{"formula": "HF2⁻-mediated Si–N bond breaking in the Si(NH2)2(OH)-NHSiH3 cluster model of silicon nitride in water", "case": "with 2 extra explicit water molecules and 1 M etchant, via an associative route", "xc": "LC-ωPBE-D3(BJ)/SMD//B3LYP-D4", "remark": "this method missed its lab check", "Gibbs energy of the reactant complex relative to the separated reactants (25 °C) [kJ/mol]": 14.3, "Gibbs energy of the first transition state relative to the separated reactants (Si-F forms, 25 °C) [kJ/mol]": 45.7, "Gibbs energy of the first intermediate relative to the separated reactants (adduct, 25 °C) [kJ/mol]": -26.0, "Gibbs energy of the second transition state relative to the separated reactants (Si-F forms, 25 °C) [kJ/mol]": 41.8, "Gibbs energy of the second intermediate relative to the separated reactants (adduct, 25 °C) [kJ/mol]": 17.8, "Gibbs energy of the third transition state relative to the separated reactants (H transfer, 25 °C) [kJ/mol]": 35.0}
{"formula": "aqueous OH⁻ cleaving the Si-Si bond of Si(OH)3-SiH2BH3⁻ (boron-doped Si, cluster model)", "case": "with 3 extra explicit water molecules and 1 M etchant, via an associative route", "xc": "ωB97M-V/C-PCM//B3LYP-D4", "remark": "this method missed its lab check; continuum solvation is poor at so high a charge", "Gibbs energy of the reactant complex relative to the separated reactants (25 °C) [kJ/mol]": -3.0, "Gibbs energy of the first transition state relative to the separated reactants (Si-O forms, 25 °C) [kJ/mol]": 48.5, "Gibbs energy of the intermediate relative to the separated reactants (adduct, 25 °C) [kJ/mol]": 40.5, "Gibbs energy of the second transition state relative to the separated reactants (Si-Si breaks and H transfer, 25 °C) [kJ/mol]": 71.3, "Gibbs energy of the product complex relative to the separated reactants (25 °C) [kJ/mol]": -122.9}
{"formula": "aqueous reaction SnF3-NHSn(OH)3 + F⁻ (Sn–N cleavage, cluster model of an oxidized Sn nitride surface)", "case": "3 extra explicit H2O, [etchant] = 1 M, incoming ligand coordinates to the metal first", "xc": "ωB97M-V/SMD//B3LYP-D4", "remark": "this method missed its lab check; includes the metal's uptake of water; the metal may hold too few waters; forms with a further bridge, which can be much lower, were left out", "Gibbs energy of the reactant complex relative to the separated reactants (25 °C) [kJ/mol]": -162.8, "Gibbs energy of the first transition state relative to the separated reactants (Sn-F forms, 25 °C) [kJ/mol]": -129.5, "Gibbs energy of the intermediate relative to the separated reactants (with the bond whole and a new group other than water on the metal, 25 °C) [kJ/mol]": -208.4, "Gibbs energy of the second transition state relative to the separated reactants (Sn-O forms and Sn-N breaks, 25 °C) [kJ/mol]": -102.9, "Gibbs energy of the product complex relative to the separated reactants (25 °C) [kJ/mol]": -203.8}
{"formula": "aqueous-phase scission of the scandium–oxygen bond in Sc(OH)F(H2O)-OSc(OH)2(H2O) (a molecular model for Sc2O3) by the HF2⁻ ion", "case": "3 extra explicit H2O, [etchant] = 1 M, incoming ligand coordinates to the metal first", "xc": "PBE0-D3(BJ)/SMD//B3LYP-D4", "remark": "this method missed its lab check; includes the metal's uptake of water; the metal may hold too few waters; forms with a further bridge, which can be much lower, were left out", "Gibbs energy of the reactant complex relative to the separated reactants (25 °C) [kJ/mol]": -62.2, "Gibbs energy of the first transition state relative to the separated reactants (Sc-F forms, 25 °C) [kJ/mol]": -45.4, "Gibbs energy of the third intermediate relative to the separated reactants (with the bond whole and a new group other than water on the metal, 25 °C) [kJ/mol]": -91.6}
{"formula": "aqueous-phase scission of the germanium–silicon bond in GeH2F-SiH3 (a molecular model for SiGe) by the HF2⁻ ion", "case": "with 3 extra explicit water molecules and 1 M etchant, via an associative route", "xc": "ωB97M-V/C-PCM//B3LYP-D4", "remark": "this method missed its lab check", "Gibbs energy of the reactant complex relative to the separated reactants (25 °C) [kJ/mol]": 16.0, "Gibbs energy of the first intermediate relative to the separated reactants (adduct, 25 °C) [kJ/mol]": 15.8, "Gibbs energy of the second intermediate relative to the separated reactants (with the bond broken and a new group on the center, 25 °C) [kJ/mol]": 154.6, "Gibbs energy of the product complex relative to the separated reactants (25 °C) [kJ/mol]": -16.5}
{"formula": "the aqueous cleavage of the Si-H bond of Si(SiH3)3-H (a cluster model of silicon) by HF", "case": "4 further explicit waters, etchant at 1 mol/L, associative path", "xc": "LC-ωPBE-D3(BJ)/SMD//B3LYP-D4", "remark": "this method missed its lab check", "Gibbs energy of the reactant complex relative to the separated reactants (25 °C) [kJ/mol]": 28.5, "Gibbs energy of the intermediate relative to the separated reactants (adduct, 25 °C) [kJ/mol]": 88.1, "Gibbs energy of the second transition state relative to the separated reactants (Si-H breaks and H transfer, 25 °C) [kJ/mol]": 96.9, "Gibbs energy of the product complex relative to the separated reactants (25 °C) [kJ/mol]": -12.5}
{"formula": "aqueous cleavage of the Si-H bond of Si(OH)-H on an edge of a ten-atom cage cut from silicon and capped with H, as on a (100) face (a cluster model of silicon) by HF2⁻ with NH4⁺", "case": "direct reaction with 1 M pre-associated etchant without forming an adduct, 3 extra explicit solvent waters", "xc": "PBE0-D3(BJ)/SMD//B3LYP-D4", "remark": "this method missed its lab check", "Gibbs energy of the reactant complex relative to the separated reactants (25 °C) [kJ/mol]": 17.4, "Gibbs energy of the transition state relative to the separated reactants (Si-F forms, Si-H breaks and 2 H transfers, 25 °C) [kJ/mol]": 88.9, "Gibbs energy of the product complex relative to the separated reactants (25 °C) [kJ/mol]": -57.3}
{"formula": "H2F3⁻-mediated Si–N bond breaking in the Si(OH)3-NHSi(OH)3 cluster model of silicon nitride in water", "case": "with 3 extra explicit water molecules and 1 M etchant, via an associative route", "xc": "PBE0-D3(BJ)/SMD//B3LYP-D4", "remark": "this method missed its lab check", "Gibbs energy of the reactant complex relative to the separated reactants (25 °C) [kJ/mol]": 0.9, "Gibbs energy of the first transition state relative to the separated reactants (Si-F forms and H transfer, 25 °C) [kJ/mol]": 40.2, "Gibbs energy of the intermediate relative to the separated reactants (adduct, 25 °C) [kJ/mol]": -14.9, "Gibbs energy of the second transition state relative to the separated reactants (Si-N breaks and H transfer, 25 °C) [kJ/mol]": 3.3, "Gibbs energy of the product complex relative to the separated reactants (25 °C) [kJ/mol]": -59.0}
{"formula": "aqueous cleavage of the Ge-O bond of Ge(GeH3)2(OH)-OGeH3 (a cluster model of germanium's native oxide) by HF with H3O⁺", "case": "direct reaction with 1 M pre-associated etchant without forming an adduct, 3 extra explicit solvent waters", "xc": "r²SCAN-D4/SMD//B3LYP-D4", "remark": "this method missed its lab check", "Gibbs energy of the reactant complex relative to the separated reactants (25 °C) [kJ/mol]": 6.3, "Gibbs energy of the transition state relative to the separated reactants (Ge-F forms, Ge-O breaks and 3 H transfers, 25 °C) [kJ/mol]": 23.2, "Gibbs energy of the product complex relative to the separated reactants (25 °C) [kJ/mol]": 0.8}
{"formula": "hydrolytic cleavage of the silicon–oxygen bond of the SiO2 model compound Si(OH)2F-OSiH3 facilitated by aqueous H3PO4", "case": "with 3 extra explicit water molecules and 1 M etchant, via an associative route", "xc": "DLPNO-CCSD(T)/CBS//B3LYP-D4 plus ωB97M-V/SMD solvation", "remark": "this method missed its lab check", "Gibbs energy of the reactant complex relative to the separated reactants (25 °C) [kJ/mol]": 22.9}
{"formula": "the aqueous cleavage of the In-N bond of In(NH2)2(NH3)-NHIn(NH2)2(NH3) (a cluster model of InN) by OH⁻", "case": "3 further explicit waters, etchant at 1 mol/L, hydrolysis", "xc": "r²SCAN-D4/SMD//B3LYP-D4", "remark": "this method missed its lab check; includes the metal's uptake of water; the metal may hold too few waters; forms with a further bridge, which can be much lower, were left out", "Gibbs energy of the reactant complex relative to the separated reactants (25 °C) [kJ/mol]": -124.8, "Gibbs energy of the transition state relative to the separated reactants (In-N breaks, 25 °C) [kJ/mol]": -82.3, "Gibbs energy of the product complex relative to the separated reactants (25 °C) [kJ/mol]": -109.6}
{"formula": "hydrolysis of the Ge-H bond of GeH2(SiH3)-H (a cluster model of SiGe) by water assisted by H3PO4 in aqueous solution", "case": "3 extra explicit H2O, [etchant] = 1 M, direct route, no adduct", "xc": "ωB97M-V/SMD//B3LYP-D4", "remark": "this method missed its lab check", "Gibbs energy of the reactant complex relative to the separated reactants (25 °C) [kJ/mol]": 27.4, "Gibbs energy of the transition state relative to the separated reactants (Ge-O forms, Ge-H breaks and 2 H transfers, 25 °C) [kJ/mol]": 156.4, "Gibbs energy of the product complex relative to the separated reactants (25 °C) [kJ/mol]": 32.3}
{"formula": "the aqueous cleavage of the Si-O bond of Si(OH)F2-OH by HF2⁻ with NH4⁺", "case": "3 further explicit waters, etchant at 1 mol/L, its parts already together, associative path", "xc": "DLPNO-CCSD(T)/CBS//B3LYP-D4 plus ωB97M-V/SMD solvation", "remark": "this method missed its lab check", "Gibbs energy of the reactant complex relative to the separated reactants (25 °C) [kJ/mol]": 13.1, "Gibbs energy of the first transition state relative to the separated reactants (Si-F forms and H transfer, 25 °C) [kJ/mol]": 30.3, "Gibbs energy of the first intermediate relative to the separated reactants (adduct, 25 °C) [kJ/mol]": -3.6, "Gibbs energy of the second intermediate relative to the separated reactants (adduct, 25 °C) [kJ/mol]": 16.1, "Gibbs energy of the third transition state relative to the separated reactants (Si-O breaks, 25 °C) [kJ/mol]": 26.6, "Gibbs energy of the product complex relative to the separated reactants (25 °C) [kJ/mol]": -24.0}
{"formula": "aqueous cleavage of the Si-O bond of Si(CH3)2(OH)-OH (a cluster model of a low-k organosilicate) by OH⁻", "case": "with 3 extra explicit water molecules and 1 M etchant, via an associative route", "xc": "LC-ωPBE-D3(BJ)/SMD//B3LYP-D4", "remark": "this method missed its lab check", "Gibbs energy of the reactant complex relative to the separated reactants (25 °C) [kJ/mol]": 6.9, "Gibbs energy of the first transition state relative to the separated reactants (Si-O forms, 25 °C) [kJ/mol]": 70.2, "Gibbs energy of the intermediate relative to the separated reactants (adduct, 25 °C) [kJ/mol]": 64.8, "Gibbs energy of the second transition state relative to the separated reactants (Si-O breaks, 25 °C) [kJ/mol]": 70.4, "Gibbs energy of the product complex relative to the separated reactants (25 °C) [kJ/mol]": 2.8}
{"formula": "SiH3-SiH3 silicon cluster model with its Si-Si bond oxidized by H2O2 in aqueous solution", "case": "cluster-continuum, 1 added explicit waters, etchant at 1 M, single-step oxidative path", "xc": "LC-ωPBE-D3(BJ)/SMD//B3LYP-D4", "remark": "this method missed its lab check", "Gibbs energy of the reactant complex relative to the separated reactants (25 °C) [kJ/mol]": 28.0, "Gibbs energy of the transition state relative to the separated reactants (2 Si-O bonds form, Si-Si breaks and O-O breaks, 25 °C) [kJ/mol]": 150.0, "Gibbs energy of the product complex relative to the separated reactants (25 °C) [kJ/mol]": -467.7}
{"formula": "the aqueous cleavage of the Si-O bond of Si(CH2CH2CF3)(CH3)2-OSiH3 (a cluster model of a silylated oxide or low-k film) by H3PO4", "case": "3 further explicit waters, etchant at 1 mol/L, direct path with no adduct", "xc": "LC-ωPBE-D3(BJ)/SMD//B3LYP-D4", "remark": "this method missed its lab check", "Gibbs energy of the reactant complex relative to the separated reactants (25 °C) [kJ/mol]": 22.7, "Gibbs energy of the transition state relative to the separated reactants (Si-O forms, Si-O breaks and 3 H transfers, 25 °C) [kJ/mol]": 104.4, "Gibbs energy of the product complex relative to the separated reactants (25 °C) [kJ/mol]": 17.7}